At the r2SCAN level, N on O's site in amorphous InGaZnO4 of low density (4.75 g/cm³) (at an O site originally bonded to Ga at 1.88 Å, Zn at 2.01 Å, In at 2.26 Å, In at 2.45 Å, Fermi level at the conduction band minimum, against ½N2 and ½O2) (remark: a learned potential made the glass; not checked against measurements, and a related check on crystals missed; one site in one model) shows a defect formation energy, q = +1 of 4.75 eV and a defect formation energy, q = -1 of 3.46 eV.
At the r2SCAN level, a-In-Zn-O (In:Zn = 2:1) containing an O_i defect (site whose q = 0 relaxed structure is a peroxide, cation distances 2.08 Å (Zn), 2.18 Å (In) and 2.44 Å (In) for one O, 2.26 and 2.27 Å (both In) for the other, n-type limit with E_F at the CBM, ½O2 reservoir) (remark: a learned potential made the glass; not checked against measurements, and a related check on crystals missed; a single hole may be bound too weakly; one site in one model; includes a lasting rearrangement of the glass) shows a defect formation energy, q = -1 of 0.37 eV.
At the r2SCAN+rVV10//rev-vdW-DF2 level, star-C4 adsorbed on Ru(10-15) (star-C4: three bare carbon atoms around a fourth) (remark: the same calculation in rev-vdW-DF2 missed its lab check) shows an energy of formation from CH4(g) and H2(g) of 6.58 eV.
According to HISS, an O vacancy near the interface of amorphous HfO2 on monolayer MoS2 (5.2 Å from interface 1 on the amorphous HfO2 side, site bound to 4 Hf, Fermi energy at the valence band edge of the MoS2 monolayer, chemical potential from molecular O2) (remark: one site in one model; a nearby site is lower; a lower state of another sort isn't counted; not converged with the cell's size; a lower structure may be missing; not checked against measurements) has a formation energy (q = +2) of 0.27 eV.